| Crystal | Symmetry | Functional | Result |
|---|---|---|---|
| C13H13NO | #2 | r2SCAN+rVV10 | electrons per atom (filled shells, C 2p) 2.8; band centre from the valence band top (filled shells, C 2p) -4.80 eV; electrons per atom (filled shells, H 1s) 0.6; band centre from the valence band top (filled shells, H 1s) -5.90 eV; electrons per atom (filled shells, O 2p) 4.7; band centre from the valence band top (filled shells, O 2p) -4.88 eV |
| C12H8Br2N4Ni | #43 | r2SCAN+rVV10 | electrons per atom (filled shells, H 1s) 0.7; band centre from the valence band top (filled shells, H 1s) -6.67 eV; electrons per atom (filled shells, Br 4p) 5.6; band centre from the valence band top (filled shells, Br 4p) -1.86 eV |
| BaCuZnF7 | P21/c | r²SCAN | electrons per atom (filled shells, Ba 5p) 6.0; band centre from the valence band top (filled shells, Ba 5p) -9.09 eV; electrons per atom (filled shells, Cu 3d) 8.7; band centre from the valence band top (filled shells, Cu 3d) -3.66 eV; electrons per atom (filled shells, Zn 3d) 9.9; band centre from the valence band top (filled shells, Zn 3d) -2.92 eV |
| AgPtF6 | #2 | r²SCAN | electrons per atom (filled shells, Ag 4d) 9.4; band centre from the valence band top (filled shells, Ag 4d) -2.33 eV; electrons per atom (filled shells, Pt 5d) 7.3; band centre from the valence band top (filled shells, Pt 5d) -3.67 eV; electrons per atom (filled shells, F 2p) 5.5; band centre from the valence band top (filled shells, F 2p) -3.84 eV |
| MnCo5Pt6 | #10 | r²SCAN | electrons per atom (filled shells, Mn 3d) 5.6; band centre from the Fermi level (filled shells, Mn 3d) -2.68 eV; electrons per atom (filled shells, Co 3d) 7.6; band centre from the Fermi level (filled shells, Co 3d) -2.80 eV; electrons per atom (filled shells, Pt 5d) 9.0; band centre from the Fermi level (filled shells, Pt 5d) -3.71 eV |
| La3Au2N | #63 | r²SCAN | electrons per atom (filled shells, N 2p) 3.8; band centre from the Fermi level (filled shells, N 2p) -3.06 eV |
| La8IrPt2 | C2/m | r²SCAN | electrons per atom (filled shells, La 5d) 2.2; band centre from the Fermi level (filled shells, La 5d) -1.59 eV; electrons per atom (filled shells, La 4f) 0.1; band centre from the Fermi level (filled shells, La 4f) -1.84 eV; electrons per atom (filled shells, Ir 5d) 7.9; band centre from the Fermi level (filled shells, Ir 5d) -2.94 eV |
| MnPt2Cu | P4/mmm | r²SCAN | electrons per atom (filled shells, Mn 3d) 5.5; band centre from the Fermi level (filled shells, Mn 3d) -2.96 eV; electrons per atom (filled shells, Pt 5d) 9.1; band centre from the Fermi level (filled shells, Pt 5d) -3.32 eV; electrons per atom (filled shells, Cu 3d) 9.7; band centre from the Fermi level (filled shells, Cu 3d) -2.49 eV |
| HfRuPt2 | P4/mmm | r²SCAN | electrons per atom (filled shells, Hf 5d) 3.0; band centre from the Fermi level (filled shells, Hf 5d) -3.27 eV; electrons per atom (filled shells, Ru 4d) 7.4; band centre from the Fermi level (filled shells, Ru 4d) -2.12 eV; electrons per atom (filled shells, Pt 5d) 8.8; band centre from the Fermi level (filled shells, Pt 5d) -3.96 eV |
| Cs3AcBi2Te6 | C2/m | r2SCAN+rVV10 | electrons per atom (filled shells, Cs 5p) 6.0; band centre from the valence band top (filled shells, Cs 5p) -8.26 eV; electrons per atom (filled shells, Bi 6s) 2.0; band centre from the valence band top (filled shells, Bi 6s) -10.00 eV; electrons per atom (filled shells, Bi 6p) 2.4; electrons per atom (filled shells, Ac 6d) 1.8 |
| K2VBr2Cl4 | #87 | r2SCAN+U+rVV10 | electrons per atom (filled shells, K 3p) 6.0; band centre from the valence band top (filled shells, K 3p) -11.89 eV; electrons per atom (filled shells, V 3d) 3.4; band centre from the valence band top (filled shells, V 3d) -2.60 eV; electrons per atom (filled shells, Br 4p) 5.5; band centre from the valence band top (filled shells, Br 4p) -1.39 eV |
| La2EuPt3Pb3 | #38 | r²SCAN | electrons per atom (filled shells, Pb 6p) 2.6; band centre from the Fermi level (filled shells, Pb 6p) -2.67 eV |